| Crystal | Symmetry | Method | Bulk modulus [GPa] |
|---|---|---|---|
| AcPtPb | P-62m, No. 189 | DFT-r2SCAN | 82 |
| CsRbPt | P6_3/mmc, No. 194 | r2SCAN+rVV10 | 21 |